Computed values

formula & space group & case & method & remark & result \\
\hline
ScInS₂ & R-3m & substitutional nitrogen impurity at the sulfur site, in the growth that favours it most & r²SCAN with HSE06 band edges & - & E_form at the VBM (q = 0) 0.99 eV; E_form at the VBM (q = -1) 0.99 eV \\
Heusler CuAuZn2 & Fm-3m & (110) surface, ending in CuAuZn2 over CuAuZn2 & r2SCAN & - & work function Φ 4.8 eV \\
monoclinic LaBO₃ & - & (11-1)-oriented surface, terminated by O over O and O, from the bulk band edges & r2SCAN & - & CBM depth below vacuum 1.5 eV \\
cubic GaAs & - & arsenic antisite on the gallium site complexed with a substitutional tellurium impurity at the arsenic site & HSE06 & shallow levels aren't counted & most positive stable charge state 1 e; lowest stable charge state 0 e \\